Calculations on the (100) surface of LaRhAgGa2 (P4/nmm) (4.3 Å film) with r²SCAN+D3(BJ)-ATM+SOC yield an E_vac − EF of 3.78 eV. With DFT-LDA, we obtain for a (100) slab of Sc₂Ti₂Sn₂O (I4/mmm) (6.2 Å film) an E_vac − EF of 3.83 eV. Calculations on a (110) slab of IrRh₄Al₅ (P4/mmm) (8.4 Å film) with r2SCAN meta-GGA yield an E_vac − EF of 4.96 eV. With r²SCAN+SOC, we obtain for a (100) slab of LaBiTe (Pnma) (8.0 Å film) an E_vac − EF of 4.53 eV.